First-principles data

[r2SCAN+rVV10] Bi2TeBr in R-3m: formation enthalpy = -0.39 eV per atom
[DFT (r2SCAN)] NbB in Pnma: formation enthalpy = -0.84 eV per atom
[r2SCAN+rVV10] LiHoO2 in P21/c: formation enthalpy = -3.25 eV per atom
[DFT (r2SCAN)] USc2RhC4 in Immm: formation enthalpy = -0.44 eV per atom